First-principles data

PET-OMAD-S (machine-learned potential) run on Ca3CdO4 (Cmmm), -1.5% uniaxial strain along [100] (remark: without LO-TO splitting) finished: highest Γ-point phonon frequency = 461 cm⁻¹
DFT-PBE run on Y3Mn4Ga4 (Immm) finished: ΔHf = -0.31 eV/atom
DFT-PBEsol run on WMoSi4 (#12), under biaxial strain of -1.5% in the (001) plane finished: mean atomic volume = 13.0 Å³ per atom
DFT-PBE run on vacancy-ordered double perovskite K2PtBr6 (Fm-3m) finished: effective mass of electrons = 0.51 m0
PBEsol+D3(BJ) run on Na4SnO3 (#9) finished: mean atomic volume = 15.9 Å³ per atom
DFT-r2SCAN run on Ge5Si11 (#6) finished: ΔHf = 0.02 eV/atom
GFN1-xTB (tight binding) run on Bi2Se (#164), under biaxial strain of -1.2% in the (10-10) plane finished: energy relative to the unstrained structure = -1.602 meV per atom, mean biaxial stress (tension positive) = -1.308 GPa
DFT-PBE run on Ti3Ge2Si (#194) finished: mass density = 5.061 g/cm3, nearest-neighbor distance averaged over all atoms = 2.582 Å, lattice constant a = 3.566 Å, unit-cell parameter c = 18.89 Å, average of the 6 shortest interatomic distances from the Ge site = 2.581 Å
DFT-PBEsol run on Li2F3 (#167) finished: mean atomic volume = 9.4 Å³ per atom
DFT-PBE run on Mg3Y16Ni4Al (#160) finished: mean atomic volume = 26.2 Å³ per atom
DFT-r2SCAN run on 3C-GaP finished: orientationally averaged electronic relative permittivity εr,∞ = 9.364, isotropically averaged refractive index n(λ → ∞) = 3.060, extraordinary minus ordinary refractive index = 0.000; vs experimental value: electronic permittivity = 9.11 (cubic), refractive index = 3.31 (visible)
DFT-PBEsol run on HfW4NbC6 (#156) finished: mean atomic volume = 10.7 Å³ per atom